Computed values

When BaSrAgAuO4 (P-1) is calculated with PBEsol (remark: doubtful), the hole effective mass mh* harmonically averaged over directions is 1.479 m_e.

We ran DD-RSH-CAM on ordered Cs3TeSe0.5S0.5 (P3) (same cell size and shape as Fr6Te2SeS) and found that its calculated Eg is 3.7 eV.